DFT results

## cyclo[C(CH(CH3)2)CH2CH2C(CH3)CHCH]* → cyclo[C(CH(CH3)2)CHCH2C(CH3)CHCH]* + H* on Ru(10-15)
rev-vdW-DF2 results
remark: this method missed its lab check
reaction barrier measured from the adsorbed reactant: 0.17 eV
TS energy vs. gas-phase reactant: -3.10 eV

## bond scission of adsorbed (CH3)3CN that gives CH3C(CH2)(CH3)N* and H* on molybdenum (110)
rev-vdW-DF2 results
remark: this method missed its lab check
reaction barrier measured from the adsorbed reactant: 0.86 eV